Computed values

Au₂AgIn₂Sn in P4̄m2
functional: HSE06 hybrid DFT
formation energy: -0.15 eV/atom

Sc3GeTe2 in Immm, on the lattice of Sc3SiTe2
functional: r2SCAN meta-GGA
mean distance to the nearest neighbour: 2.783 Å
mean distance from the Ge site to its 6 nearest neighbours: 2.746 Å

HfZr₄Ga in P4/mmm
functional: DFT (PBEsol)
bulk modulus: 105 GPa

Hg₄S₃Te in P3m1
functional: Stillinger-Weber (force field)
bulk modulus: 60 GPa

Na₄Ta₃NbO₁₂ in Im3̄m
functional: SevenNet-0 (machine-learned potential)
remark: without LO-TO splitting
highest zone-center phonon frequency: 907 cm-1

MgLiCuSnS₄ in I4̄, +3% biaxial (001) strain at constant perpendicular cell length
functional: HSE06 hybrid DFT
remark: without LO-TO splitting
highest zone-center phonon frequency: 332 cm-1

Ba₂FeAgO₆ in Fm3̄m
functional: AM05
remark: not the ground state
volume: 12.9 Å³/atom

MoReS₃Te in P3m1
functional: HSE06+D3(BJ)
density of states within about 0.2 eV of the Fermi level: 0.279 states/eV per atom
shear modulus (Hill average): 51.82 GPa
Young's modulus (Hill average): 126.9 GPa
elastic constant C11: 239.9 GPa
elastic constant C12: 49.32 GPa
elastic constant C13: 26.45 GPa

Sb₂Se₂Te in R3̄m, [112̄0], [0001] shear strain component = +4.5%
functional: MACE-MPA-0+D3(BJ) (machine-learned potential)
lowest optical phonon at the zone centre (negative if imaginary): 56.19 cm⁻¹

SrAu2ZnSn in I-4m2
functional: DFT (PBEsol)
formation energy: -0.52 eV/atom

VFeCoGa in F4̄3m, +0.8% (001) biaxial strain
functional: DFT (PBEsol)
density of states within about 0.2 eV of the Fermi level: 0.807 states/eV per atom
mean Fermi velocity: 1.491 10⁵ m/s
spin polarisation near the Fermi level: 79.81 %
largest spin moment on one atom: 0.559 μB
energy relative to the unstrained cell: 0.581 meV/atom
mean in-plane stress, positive in tension: 1.137 GPa

MgZrO3 in R-3
functional: HSE06 hybrid DFT
calculated band gap: 6.24 eV